Simulation summary

When a Mo_W center (next to 2 Se and 4 Te) in a sheet of W2SeTe3 (1 in 12) is calculated with HSE06 hybrid DFT (remark: doubtful), the ionization potential (IP) is 5.29 eV.
When the (010) facet of Ag2Zn2TeO6 (space group C2/m) (13.8 Å film) is calculated with mBEEF, the ionization potential (IP) is 5.25 eV.